Computed values

crystal; symmetry; functional; abs. cross section per particle volume (small sphere in water, 400–700 nm) [μm²/μm³]; abs. cross section per particle volume (small sphere in water, 700–1350 nm) [μm²/μm³]
Ac₃V₂N₆; I4/mmm; r²SCAN; 11; 3.3